Simulation summary

## monoclinic HfO2, Sr_Hf-Ta_Hf complex, charge -2, spin 1/2, about C1 symmetry, nucleus: Hf with 7 O at 2.04 to 2.25 Å, 3.54 Å from the atom with the most spin
HSE06 results
net spin on the atom (in its Voronoi cell): 0.003 electrons
net d spin on the atom (in its PAW sphere): 0.003 electrons

## 3C-SiC (space group F-43m), Au on Si's site, 3C polytype, charge +2, spin 1/2, about C3v symmetry, nucleus: Si with 4 C at 1.87 to 1.88 Å, 1.88 Å from the atom with the most spin, mean of 3 alike
r²SCAN on HSE06 geometries results
net spin on the atom (in its Voronoi cell): 0.005 electrons